r²SCAN0 predicts that Ca₇AgMg₁₆F₄₈ in C2/m (remark: the magnetic order is undecided) has a magnetization M of 0.01 μ_B/atom.

r²SCAN, Reuss's bound at 300 K gives Zr₂Ni₂Cu₅ in C2/m a Reuss bulk modulus KR at room temperature (r2SCAN) of 155.7 GPa.

r2SCAN gives Li₆Zn₄Si₃O₁₃(123̄0) in P6₃ an E_surf of 0.95 J m⁻².

r²SCAN+U gives Cu₂VO₄ in I4₁/amd an atomic volume of 11.2 Å³/atom.

r2SCAN predicts that Ti₆C₅Sb in R3m has an atomic volume of 11.7 Å³/atom.

r²SCAN+rVV10 predicts that ordered Na₀.₅Li₀.₅AcOTe in Pccm has an atomic volume of 24.2 Å³/atom.

RPBE gives LiCo₃O₆(001) in C2/m (remark: relaxed again to a volume 9% larger than its try's) a RPBE ΔE_ads(*O) of 3.45 eV.

r²SCAN+rVV10 predicts that NaAgSiS₃ in P2₁ (spin polarization neglected) has an atomic volume of 21.4 Å³/atom.

HSE06 predicts that Cs₄Ge₉ in I4mm has a computed energy band gap of 2.04 eV.

r2SCAN gives Na3Y4AgSe4S4 in C2/m a magnetization M of 0.00 μ_B/atom.

r2SCAN gives LaNiZn in C2/m a ΔHf of -0.38 eV atom⁻¹.

HSE06 predicts that CaHf(BO3)2 in R-3 has a computed direct gap Eg^dir of 6.97 eV, a density ρ of 4.93 g cm⁻³ and a formation energy with respect to competing phases of -2 meV/atom.

r2SCAN predicts that VNi₅ in P2/m has an atomic volume of 10.8 Å³/atom.

r2SCAN predicts that CsTa₆W₃Si₁₈N₃₆ in P6̄m2 has an atomic volume of 13.6 Å³/atom.

r²SCAN, with faces that a learned potential relaxed and DFT didn't gives NaMn4B4 in P42/n a formation energy of a 5 nm nanoparticle from MLIP-relaxed slabs (no DFT relaxation) of 0.057 eV atom⁻¹.

r2SCAN gives O at infinite dilution in Th₄TiN₅ in Pmmn a N-site substitutional solution enthalpy of O of -5.38 eV, an E_sol(O_N) at the solubility limit of 0.64 eV and a misfit volume of substitutional oxygen on the nitrogen sublattice of -2.0 Å³.